compound & symmetry & functional & remark & result & measured \\
\hline
paraelectric lead bismuth niobate & - & hybrid DFT (HSE06) & - & electronic dielectric constant 5.97; refractive index 2.44; birefringence Δn 0.123; below-gap reflectance 0.176; optical polarizability 28.2 Å³ per formula unit & - \\
rhombohedral AlTa3(PO4)6 & R3, rhombohedral & hybrid DFT (HSE06) & - & electronic dielectric constant 2.85; refractive index 1.69; birefringence Δn 0.027; below-gap reflectance 0.066; optical polarizability 42.8 Å³ per formula unit & - \\
rhombohedral Mg2ScCr3Se8 & R-3m, rhombohedral & r²SCAN and PBEsol+U & - & electronic dielectric constant 9.58; ionic dielectric constant ε_ion 4.03; refractive index 3.09; birefringence Δn 0.067; below-gap reflectance 0.262; optical polarizability 56.3 Å³ per formula unit & - \\
rhombohedral tin(IV) sulfide (SnS2) & R-3m, rhombohedral & hybrid DFT (HSE06) & - & electronic dielectric constant 6.34; refractive index 2.52; birefringence Δn 0.512; below-gap reflectance 0.186; optical polarizability 10.6 Å³ per formula unit & SnS2 (CdI2 type, P-3m1): size of the birefringence 0.69 (single crystal, at 690 nm); SnS2 (P-3m1): electronic permittivity 7.6 (in the basal plane, infrared reflectivity), refractive index 2.85 (at 589 nm, middle principal value) \\
monoclinic BaCaPtO3 & C2/m, monoclinic & hybrid DFT (HSE06) & - & electronic dielectric constant 5.03; refractive index 2.24; birefringence Δn 0.194; below-gap reflectance 0.147; optical polarizability 12.7 Å³ per formula unit & - \\
trigonal iron(III) chloride (FeCl3) & P312, trigonal & hybrid DFT (HSE06) & - & electronic dielectric constant 4.03; refractive index 2.01; birefringence Δn 0.284; below-gap reflectance 0.112; optical polarizability 11.1 Å³ per formula unit & - \\
monoclinic K2TiS3 & C2/c, monoclinic & hybrid DFT (HSE06) & - & electronic dielectric constant 4.46; refractive index 2.11; birefringence Δn 0.514; below-gap reflectance 0.128; optical polarizability 19.9 Å³ per formula unit & - \\
monoclinic HgC4N2H4Br2 & C2/m, monoclinic & r²SCAN and r²SCAN+rVV10 & - & electronic dielectric constant 3.71; ionic dielectric constant ε_ion 2.83; refractive index 1.93; birefringence Δn 0.114; below-gap reflectance 0.100; optical polarizability 20.7 Å³ per formula unit & - \\
orthorhombic La3ReO8 & Cmcm, orthorhombic & hybrid DFT (HSE06) & - & electronic dielectric constant 4.76; refractive index 2.18; birefringence Δn 0.033; below-gap reflectance 0.138; optical polarizability 22.4 Å³ per formula unit & - \\
tysonite-type bismuth fluoride & - & DFT (r2SCAN) & has imaginary modes & electronic dielectric constant 3.63; refractive index 1.91; birefringence Δn 0.009; below-gap reflectance 0.097; optical polarizability 5.73 Å³ per formula unit; highest longitudinal-optic (LO) polar mode frequency 428 cm^-1 & BiF3 (cubic, Fm-3m): refractive index 1.74 (at 589 nm) \\
monoclinic NiSn3(PO4)4 & Pm, monoclinic & hybrid DFT (HSE06) & - & electronic dielectric constant 3.19; refractive index 1.78; birefringence Δn 0.045; below-gap reflectance 0.079; optical polarizability 30.3 Å³ per formula unit & - \\
Al2BiAs & I-42d & hybrid DFT (HSE06) & - & electronic dielectric constant 10.8; refractive index 3.29; birefringence Δn 0.009; below-gap reflectance 0.285; optical polarizability 19.6 Å³ per formula unit & - \\
orthorhombic Ca3InP3 & Pnma, orthorhombic & DFT (r2SCAN) & - & electronic dielectric constant 8.25; ionic dielectric constant ε_ion 9.68; refractive index 2.87; birefringence Δn 0.056; below-gap reflectance 0.234; optical polarizability 28.5 Å³ per formula unit & - \\
rhombohedral Tl2Sr(SeO4)2 & R-3m, rhombohedral & DFT (r2SCAN) & has imaginary modes & electronic dielectric constant 3.50; refractive index 1.87; birefringence Δn 0.036; below-gap reflectance 0.092; optical polarizability 23.1 Å³ per formula unit; highest longitudinal-optic (LO) polar mode frequency 918 cm^-1 & - \\
perovskite CaCrO3 & - & r²SCAN+U and PBEsol+U & - & electronic dielectric constant 11.1; ionic dielectric constant ε_ion 35.2; refractive index 3.34; birefringence Δn 0.491; below-gap reflectance 0.290; optical polarizability 9.66 Å³ per formula unit & - \\
monoclinic nickel metaphosphate (NiP2O6) & C2/c, monoclinic & hybrid DFT (HSE06) & - & electronic dielectric constant 2.71; refractive index 1.65; birefringence Δn 0.019; below-gap reflectance 0.060; optical polarizability 9.01 Å³ per formula unit & - \\